amorphous SiO<sub>2</sub> with a surface OH density of 4.1 nm⁻², band of the C-C stretch of CH3 bonded to C (mixed with the C-C stretch of CH2 bonded to C and Si; one mode per cell) at the reacting site after the step O-H* + O-Si(nPr)Cl2* → (O)2Si(nPr)Cl* + HCl (earlier: Si(nPr)Cl3 binds at O-H and loses Cl as HCl), 1.5 nm² cell by PBEsol (remark: not checked against measurements; one small patch, and a learned potential made the glass; the product may have lower forms; rough, from few k-points) → in-plane IR intensity per cell (x + y) 19 km/mol